PBEsol on HSE06 geometries gives an O vacancy (charge 0; 5.4 Å into the amorphous SiO2 from the interface at the Si face (0001) of 4H-SiC; nearest its centre are Si at 1.3 Å, Si at 1.4 Å and O at 2.3 Å) in a stack of nitrided SiO2 on the polar faces of 4H-SiC (remark: atoms' shifts narrowly missed their lab check; one small model of the interface) a mean initial-state Si 2p core-level shift (CLS) in binding energy due to the defect for 2 atoms at 3.9 Å from its centre (lower in value of 2 inequivalent sets there) of -0.04 eV and an initial-state Si 2p core-electron binding energy shift (ΔCEBE) induced by the defect on one atom lying 3.9 Å from its centre, the higher in value of 2 classes at that radius of 0.07 eV. HSE06 gives Ge_Zr in polar orthorhombic zirconium oxide (remark: the carriers may be the host's own; a charge may not be stable) a highest stable defect charge state of 2 e. PBE0-D3(BJ)//ωB97X-D3(BJ) gives the gas-phase dissociative electron attachment e⁻ + InMe2(CH2tBu) → InMe2⁻ + CH2tBu (remark: not checked against measurements) a minimum energy thermochemically required for the reaction at 0 K of 1.33 eV. LAK on r2SCAN+rVV10 geometries gives 2H-WS2 (space group P63/mmc) with As replacing 2.08% of the S atoms (7.7×10²⁰ cm⁻³) (periodically doped bulk layered solid, neutral dopants, cell held at the pristine r2SCAN+rVV10 size and shape, no spin-orbit interaction) (remark: not checked against measurements) a hole–dopant coupling strength (RMS matrix element × cell volume, Δk = 0.66 Å⁻¹, 0.67 eV from the VBM) of 44 eV Å³. harmonic transition-state theory on rev-vdW-DF2 gives the reaction N(CH3)3* → CH3N(CH2)CH3* + H* on Cu(111) (remark: this method missed its lab check on barriers) a lg(k_fwd/s⁻¹) at 200 °C of 3.2, a lg(k_fwd/s⁻¹) at 300 °C of 5.0, a lg(k_fwd/s⁻¹) at 400 °C of 6.3, a log10 of the backward rate constant in site⁻¹ s⁻¹ at 300 °C and unit coverages of 9.7 and a log10 of the reactive sticking probability at 300 °C of -4.9. rev-vdW-DF2//r2SCAN+rVV10 predicts that the reaction N-H* + Zr(NMe2)4 → N-Zr(NMe2)3* + HNMe2 (first ligand exchange) on beta-Si3N4 (0001) surface, 6.0 NH2/nm² + 6.0 NH/nm² (surface supercell of 1.50 nm²) (remark: not checked against measurements) has an adsorption energy prior to reaction, negative for binding of -0.78 eV, a reaction energy ΔE, separated reactants → separated products of -0.48 eV, a reaction energy from separated reactants to adsorbed products, before desorption of -0.52 eV and a product desorption energy of 0.04 eV. ωB97M-V//ωB97X-D3(BJ) predicts that the unimolecular decomposition of the isolated RhH(CO)2 cation to RhH(CO) + CO⁺ (remark: not checked against measurements) has a reaction energy for dissociation at 0 K of 7.87 eV. rev-vdW-DF2 predicts that MoCl5* on Mo(111) (remark: some starts fell apart, so it may be short-lived) has a ZPE change on adsorption of 0.02 eV, a net adsorbate charge (Bader partitioning of the electron density) of -1.73 e, a Δφ on adsorption at 1.2 nm² per adsorbate of 0.92 eV and a highest-frequency harmonic mode of the adsorbate of 304 1/cm. RPBE//r2SCAN+rVV10 gives the removal of one surface atom as SiCl3(g) on initially bare Si0.5Ge0.5(100), with buckled dimers (p(2×2)), after adsorbing 6.5 HCl per nm² (cell area 1.23 nm²) (remark: not checked against measurements; a rebuilt layer, which a real surface needn't reach; an upper bound; one random arrangement of the alloy) a removal energy at the easiest site found, with any ligands taken from the surface of 1.88 eV. r2SCAN+rVV10 predicts that a free-standing (010) film of 6 cation layers cut from polar orthorhombic (Pca21) HfO2 (polar axis c, with 1 × (O added as a peroxide) on each face per 26 Å² cell) (remark: not checked against measurements) has a surface relaxation of the metal-layer spacing d_1,2 compared with the bulk crystal (first layer outermost, mean of both surfaces) of 9.5 %, a surface relaxation of the metal-layer spacing d_2,3 compared with the bulk crystal (first layer outermost, mean of both surfaces) of -0.4 % and a surface relaxation of the metal-layer spacing d_3,4 compared with the bulk crystal (first layer outermost, mean of both surfaces) of 0.2 %. HSE06-D3(BJ)//r2SCAN+rVV10 with a CCSD(T) cluster correction gives the etch step (*Si)Si(OH)3 + H2O(g) + H2O(g) → *SiH + H2O(g) + Si(OH)4(g) (H2O breaking the last Si-Si back bond, with a second H2O as the proton's relay; once the site has reacted with 2 H2O) on H-terminated Si(111) (one H per surface Si atom) (in-plane cell area of 1.15 nm²) (remark: r2SCAN+rVV10 missed its lab check on barriers) an activation barrier (from an intermediate) of 1.48 eV and a transition-state energy relative to the separated reactants of 0.40 eV. optB88-vdW//rev-vdW-DF2 predicts that CH3N(C)CH2CH2N(CH)CH3 adsorbed on the Al/Co-terminated CoAl(110) surface (remark: the same calculation in rev-vdW-DF2 missed its lab check) has an energy of formation from CH4(g), NH3(g) and H2(g) of 5.22 eV. PBEsol predicts that amorphous Mo48Si12C40 (melt-quenched) (remark: some light atoms bonded to each other; a learned potential made the glass) has a closest Si···Si contact of 2.28 Å, a closest Si···C contact of 1.81 Å, a closest Si···Mo contact of 2.39 Å, a closest C···C contact of 1.34 Å, a closest C···Mo contact of 1.94 Å and a closest Mo···Mo contact of 2.47 Å. PBE0-D3(BJ)//ωB97X-D3(BJ) predicts that the gas-phase ion-pair process e⁻ + SiF(SH) → SiF⁺ + SH⁻ + e⁻ (remark: not checked against measurements) has a minimum energy thermochemically required for the reaction at 0 K of 9.05 eV. HSE06 (partly with r2SCAN force constants) + T-matrix and Boltzmann transport gives O_i in 4H-carborundum in P6_3mc (polytype 4H, defect charge -2, defect conc. 1E20/cm3, excl. free-carrier scattering) (remark: the same calculation in r2SCAN missed its lab check on dopants that give free carriers; the defect's scattering is probably a little low) an avg. phonon-defect scattering rate (ΔIFC only, f = 2 THz) of 0.18 ns⁻¹, an avg. phonon-defect scattering rate (ΔIFC only, f = 3 THz) of 0.90 ns⁻¹, an avg. phonon-defect scattering rate (ΔIFC only, f = 4 THz) of 2.7 ns⁻¹, an avg. phonon-defect scattering rate (ΔIFC only, f = 6 THz) of 12 ns⁻¹, an avg. phonon-defect scattering rate (ΔIFC only, f = 8 THz) of 47 ns⁻¹ and an avg. phonon-defect scattering rate (ΔIFC only, f = 12 THz) of 57 ns⁻¹. transition-state theory on HSE06-D3(BJ)//r2SCAN+rVV10 with a ωB97M-V cluster correction predicts that the reaction Si2H6(g) → SiH3* + SiH3* (dissociative adsorption) at the two atoms of one dimer (bare Si and bare Si) on hydrogen-covered Si0.25Ge0.75 (001) surface with 2×1 periodicity, apart from the reaction site (surface supercell of 2.51 nm²) (remark: r2SCAN+rVV10 missed its lab check on barriers; one random arrangement of the alloy) has a decadic logarithm of the rate per available site in 1/s, from the gas phase over the barrier, at 1 Torr and 300 °C of 0.0, a decadic logarithm of the rate per available site in 1/s, from the gas phase over the barrier, at 1 Torr and 400 °C of 0.3, a decadic logarithm of the rate per available site in 1/s, from the gas phase over the barrier, at 1 Torr and 500 °C of 0.5, a log10 of the rate coefficient in s⁻¹ for crossing the barrier out of the adsorbed state at 300 °C of 6.4, a log10 of the rate coefficient in s⁻¹ for crossing the barrier out of the adsorbed state at 400 °C of 7.3 and a log10 of the rate coefficient in s⁻¹ for crossing the barrier out of the adsorbed state at 500 °C of 8.0. ωB97M-V/C-PCM//B3LYP-D4 predicts that Br2 + Ge(OH)2(SiH3)2 → GeBr(OH)2(SiH3) + SiH3Br (in water) (1 M undissociated species in pure water, implicit solvent only) (remark: checked against only a few measurements) has a ΔrG(25 °C) of -271.8 kJ/mol. r2SCAN predicts that Pca2₁ Hf0.5Zr0.5O2 with 3.12% Mg on cation sites, compensated by vacancies on 1.56% of O sites ((111)-oriented film, ε = 0% (biaxial), one Zr16Hf15MgO63 special quasirandom structure, monodomain, x1 along the long cell axis, x3 along P referenced to fluorite) (remark: not checked against measurements) has a substrate-clamped piezoelectric constant d33,f in the out-of-plane direction of -2.18 pm/V. r2SCAN+rVV10 gives Bi_O in free-standing monolayer BiOCl (remark: the same atoms are lower as another defect; not checked against measurements) a formation energy when neutral (from solid Bi and O2 gas) of 7.81 eV. rev-vdW-DF2 predicts that H2 adsorbed on Si-terminated CoSi2(111) precovered with 2.0 Co(Cp) per nm² (A = 1.49 nm²) (remark: this method missed its lab check on clean surfaces) has a ΔE_ads (negative for stable adsorption) of -0.10 eV. collision theory for hard spheres 5 Å across gives gas-phase ligand exchange between MoCl4 and Al(CH3)3 to form Mo(CH3)Cl3 and Al(CH3)2Cl (remark: not checked against measurements; no saddle was found, and the real rate may be far lower; one step's saddle wasn't found in DFT) a log10 of an upper limit on the rate constant (cm³ molecule⁻¹ s⁻¹) at 100 °C in the high-pressure limit of -9.5, a log10 of an upper limit on the rate constant (cm³ molecule⁻¹ s⁻¹) at 200 °C in the high-pressure limit of -9.5, a log10 of an upper limit on the rate constant (cm³ molecule⁻¹ s⁻¹) at 300 °C in the high-pressure limit of -9.4 and a log10 of an upper limit on the rate constant (cm³ molecule⁻¹ s⁻¹) at 400 °C in the high-pressure limit of -9.4. LAK ΔSCF on r2SCAN geometries gives an Al atom (bonded to 8 Ti at 2.79 to 3.01 Å and 1 Hf at 3.12 Å; in the electrode's outer plane) in a stack of monoclinic HfO2(001) between Ti3AlC(001) electrodes (remark: atoms' shifts narrowly missed their lab check; one small model of the interface; the stack's own moments are left out; the frozen core made Al's shifts 12% off in test molecules) an Al 2p core-level shift (CLS) with respect to the mean line inside the electrode of -0.04 eV. B3LYP-D4/C-PCM predicts that the INT2 structure on the aqueous-phase pathway for Si–Ge scission of SiH(OH)2-GeH3 (a molecular model of SiGe) by the HF2⁻ anion (3 further explicit waters, etchant at 1 mol/L, associative path; at this point: with the bond broken and a new group on the center) has an interatomic distance r(Si-Ge) for the bond to the departing group of 4.318 Å, an internuclear separation R(Si–F) of the new bond of 1.622 Å and an entering group–reaction centre–leaving group bond angle of 136 degrees. harmonic transition-state theory on rev-vdW-DF2 gives the reaction BCl* + H* → HCl* + B* on Rh(211) (remark: this method missed its lab check on barriers; freeing the products takes more than this barrier; probably too high; only an estimate, as no saddle converged; a reactant or product has no intact minimum) a log10 of the forward rate constant in site⁻¹ s⁻¹ at 200 °C and unit coverages of 1.5, a log10 of the forward rate constant in site⁻¹ s⁻¹ at 300 °C and unit coverages of 3.8 and a log10 of the forward rate constant in site⁻¹ s⁻¹ at 400 °C and unit coverages of 5.4. ωB97X-D3(BJ) gives gaseous Be(OH)⁻ (singlet, anion of: hydroxoberyllium) a harmonic frequency 1 of 3 (lowest to highest) of 596 1/cm, a harmonic frequency 2 of 3 (lowest to highest) of 1032 1/cm and a harmonic frequency 3 of 3 (lowest to highest) of 3852 1/cm. transition-state theory on r2SCAN+rVV10 predicts that one H2O molecule in amorphous Si4O5N2 network (at the diffusion bottleneck of one model cell, within a ring of 6 silicon, 3 nitrogen and 3 oxygen atoms, centred 1.77 Å from the nearest atom of the undistorted glass, with a closest contact of 1.87 Å between H and N) (remark: not checked against measurements; a learned potential made the glass; for the intact gas, which may also react with the glass; uncertain by an order of magnitude or more; a real film may be far more permeable) has a common logarithm of that cell's permeation coefficient in mol/(m s Pa) for a dilute gas at 200 °C of -20.9, a common logarithm of that cell's permeation coefficient in mol/(m s Pa) for a dilute gas at 400 °C of -19.3 and a common logarithm of that cell's permeation coefficient in mol/(m s Pa) for a dilute gas at 900 °C of -17.4. HSE06 gives interstitial N in beta-Ga2O3 in C2/m (charge +2, spin 1/2, about C1 symmetry, nucleus: Ga with 4 O at 1.83 to 1.89 Å, 2.86 Å from the atom with the most spin) (remark: the isotropic part lacks core polarization) a ⁶⁹Ga isotropic hyperfine coupling of -8.41 MHz and a b(⁶⁹Ga) (axial hf term, A∥ = a + 2b) of 0.97 MHz. transition-state theory on optB88-vdW//r2SCAN+rVV10 predicts that the reaction HfCp(OMe)3 → Hf(C5H5)(OMe)2* + OMe* (HfCp(OMe)3 = (cyclopentadienyl)trimethoxohafnium) on OH-covered wurtzite CoO(0001) (5.7 bridging OH/nm²) as a model for the native oxide on Co (supercell area 1.40 nm², p_gas = 10 Pa) (remark: r2SCAN+rVV10 missed its lab check on sticking probabilities; includes a rearrangement of the surface; other bonds change too; the saddle may be that of another motion; this method nearly closes the oxide's gap; with estimated vibrations) has a log10 of the surface reaction rate constant relative to the adsorbed state, k in s⁻¹, T = 250 °C of 10.9. r2SCAN+rVV10 predicts that a full inhibitor layer of CF3COOH (bound by CF3COOH → C2O2F3* + ½ H2) on bare Ru(0001) slab (lateral cell area 1.57 nm², 6.3 molecules per square nanometre) has a vacuum level relative to the Fermi level, E_vac − EF of 6.09 eV. PBE0-D3(BJ)//ωB97X-D3(BJ) gives the reactant complex of the gas-phase reaction Al(CH3CH(CH3)O)(CH3)2 + cyclo[NHSiH2NHSiH2] → Al(cyclo[NSiH2NHSiH2])(CH3CH(CH3)O)(CH3) + CH4 (singlet; second reactant: a molecular model of a silazane ring of two Si; surface modeled: silicon nitride) (remark: not checked against measurements; a structure keeps a stray imaginary mode) a H_rel (298 K, separated reactants as zero) of -94.4 kJ/mol. RPBE//rev-vdW-DF2 predicts that the reaction Ti(HN(CH3)2)(N(CH3)2)2Cp(NH)* → Ti(N(CH3)2)2Cp(NH)* + HN(CH3)2* on N/Ti-terminated TiN(100) (remark: this method puts whole depositions too far uphill) has an energy change of the surface reaction, each species adsorbed on its own of -0.48 eV. HSE06 predicts that Cu_Ti in tetragonal strontium titanium oxide in I4/mcm (charge -2, spin 1/2, about C1 symmetry, nucleus: Cu with 6 O at 1.98 to 2.11 Å, part of the defect and with the most spin) (remark: some of the distortion may be the host's own) has a Voronoi spin population of the atom of 0.791 electrons, a l = 0 projected spin population in the atom's PAW sphere of 0.008 electrons, a p-projected spin magnetization within the atom's PAW sphere of -0.001 electrons and a d-orbital spin population in the atom's PAW sphere of 0.792 electrons.